DFT results

tungsten(IV) chloride (No. 12)
functional: BLYP
spin moment of tungsten: 0.00 Bohr magnetons

WTe2 (Pmn21)
functional: PBEsol
spin moment of tungsten: 0.00 Bohr magnetons

monoclinic purple tungsten oxide
functional: BEEF-vdW
spin moment of tungsten: 0.00 Bohr magnetons